loss of one H atom from adsorbed CH3CH2OH to the Ir(111) surface, leaving CH2CH2OH* and H*, at a chlorine precoverage of 7.8 atoms per nm², lateral cell area: 1.03 nm² by RPBE//rev-vdW-DF2 (remark: not checked against measurements; the layer rearranges into a higher form than its reference, and a lower one may exist; the search may have missed a lower arrangement of the layer) -> ΔEr (each adsorbed species calculated separately) 1.45 eV
elementary step NH3* → NH2* + H* on CH2CHCH2-covered Rh(211) with 2.8 preadsorbed CH2CHCH2 per nm², lateral cell area: 1.07 nm² by r2SCAN+rVV10//rev-vdW-DF2 (remark: not checked against measurements; the slab's lower magnetic state isn't used) -> ΔEr (each adsorbed species calculated separately) -0.15 eV